Simulation summary

Compound; Symmetry; Case; Theory; Result
tetragonal Ta₄WRu₃; I4/mmm; neutral missing tungsten atom (v_W), 32 atoms per supercell; r2SCAN+D3(BJ)+SOC; density of states N(E) averaged over approximately EF ± 0.4 eV 0.730 states/eV per atom
trigonal MnCo₂As₂; P3̄m1; -; BEEF-vdW; "density of states N(E) averaged over approximately EF ± 0.4 eV 0.870 states/eV per atom; spin polarization near the Fermi level -2.11 %; maximum atom-resolved spin moment 3.546 Bohr magnetons"
Hf3AlN2; P63/mmc; Ge substituting for Al, 1 in 8; r2SCAN+SOC; density of states N(E) averaged over approximately EF ± 0.4 eV 0.294 states/eV per atom
hexagonal Mg₂MnNi₃; P6₃/mmc; -; DFT-LDA; "density of states N(E) averaged over approximately EF ± 0.4 eV 0.676 states/eV per atom; spin polarization near the Fermi level 11.06 %; maximum atom-resolved spin moment 3.367 Bohr magnetons"
cubic TiNbFe₄; F4̄3m; substitutional cobalt on the iron site (Co_Fe), sublattice concentration 1/16; GGA-PBEsol; "density of states N(E) averaged over approximately EF ± 0.4 eV 1.310 states/eV per atom; spin polarization near the Fermi level -9.63 %; net μ_spin per cell 11.9 Bohr magnetons; maximum atom-resolved spin moment 1.060 Bohr magnetons"
cubic RuIr₇; Fm3̄m; substitutional platinum on the iridium site (Pt_Ir) (next to 12 Ir), sublattice concentration 1/28; rev-vdW-DF2; density of states N(E) averaged over approximately EF ± 0.4 eV 0.974 states/eV per atom
orthorhombic pentatantalum trisilicide (Ta₅Si₃); Fmmm; -; GGA-PBEsol; density of states N(E) averaged over approximately EF ± 0.4 eV 0.370 states/eV per atom
tetragonal Zr₂ZnAl; I4/mmm; -; r2SCAN+rVV10; density of states N(E) averaged over approximately EF ± 0.4 eV 0.689 states/eV per atom
Ba3Ga2Al3; P63/mmc; La substituting for Ba (14-fold site), 1 in 12; MS0; density of states N(E) averaged over approximately EF ± 0.4 eV 0.395 states/eV per atom
cubic VRhSb; F4̄3m; -; r2SCAN meta-GGA; "density of states N(E) averaged over approximately EF ± 0.4 eV 0.710 states/eV per atom; spin polarization near the Fermi level 92.81 %; maximum atom-resolved spin moment 1.266 Bohr magnetons"
orthorhombic CrMo₂WPt₄Pd₄; Pmm2; -; MS1; "density of states N(E) averaged over approximately EF ± 0.4 eV 0.620 states/eV per atom; spin polarization near the Fermi level 11.22 %; maximum atom-resolved spin moment 2.594 Bohr magnetons"
tetragonal Au₁₂Cu₃Zn; P4/mmm; neutral copper-on-gold antisite defect (Cu_Au) (site 5 of 5), 32 atoms per supercell; GGA-PBEsol; density of states N(E) averaged over approximately EF ± 0.4 eV 0.291 states/eV per atom
tetragonal MoGeO₄; I4₁md; -; r2SCAN+rVV10; "density of states N(E) averaged over approximately EF ± 0.4 eV 0.149 states/eV per atom; spin polarization near the Fermi level 95.20 %; maximum atom-resolved spin moment 1.272 Bohr magnetons"
orthorhombic Ti₄Fe₂Ir₄Pd₂ZnGa₃; Fmm2; -; GGA-PBEsol; "density of states N(E) averaged over approximately EF ± 0.4 eV 0.395 states/eV per atom; spin polarization near the Fermi level 2.75 %; maximum atom-resolved spin moment 0.627 Bohr magnetons; ΔH_mix relative to Ti₂FeIr₂PdZn₂ (P4̄m2) and Ti₂FeIr₂PdGa₂ (P4̄m2) -1.887 meV atom⁻¹"
cubic Ba₂MoCrO₆; Fm3̄m; -; WC; "density of states N(E) averaged over approximately EF ± 0.4 eV 0.258 states/eV per atom; spin polarization near the Fermi level -73.94 %; maximum atom-resolved spin moment 2.363 Bohr magnetons"
trigonal NbMo₂SiC₄; P3m1; substitutional arsenic on the carbon site (As_C) (next to 3 Nb and 1 Si), sublattice concentration 1/16; r2SCAN meta-GGA; density of states N(E) averaged over approximately EF ± 0.4 eV 0.476 states/eV per atom
tetragonal Y₂Pd₂In; P4/mbm; substitutional lithium on the palladium site (Li_Pd), sublattice concentration 1/12; HSE12; density of states N(E) averaged over approximately EF ± 0.4 eV 0.391 states/eV per atom
tetragonal Zr₂Pd₉Cu; P4/mmm; neutral copper-on-palladium antisite defect (Cu_Pd) (site 2 of 4), 24 atoms per supercell; HSE12; density of states N(E) averaged over approximately EF ± 0.4 eV 0.240 states/eV per atom
monoclinic Cu₄In; C2/c; substitutional tin on the indium site (Sn_In), sublattice concentration 1/6; DFT-LDA; density of states N(E) averaged over approximately EF ± 0.4 eV 0.291 states/eV per atom
WSe6ICl6; P-1; neutral Se vacancy (site 3 of 3), 28-atom cell; rMS-RPBEl; density of states N(E) averaged over approximately EF ± 0.4 eV 0.589 states/eV per atom
triclinic W₂Ru₃Ni; P1; -; optB88-vdW; density of states N(E) averaged over approximately EF ± 0.4 eV 1.084 states/eV per atom
tetragonal TaRu₂Rh; P4/mmm; neutral tantalum-on-ruthenium antisite defect (Ta_Ru), 32 atoms per supercell; GGA-PBEsol; density of states N(E) averaged over approximately EF ± 0.4 eV 0.873 states/eV per atom
trigonal TiTaN; P3m1; substitutional zirconium on the titanium site (Zr_Ti), Zr doping level: 25%; GGA-PBEsol; density of states N(E) averaged over approximately EF ± 0.4 eV 0.347 states/eV per atom
triclinic NiAu₅In₄; P1̄; substitutional gallium on the indium site (Ga_In) (next to 4 Au and 2 Ni), sublattice concentration 1/12; HSE06 hybrid DFT; density of states N(E) averaged over approximately EF ± 0.4 eV 0.320 states/eV per atom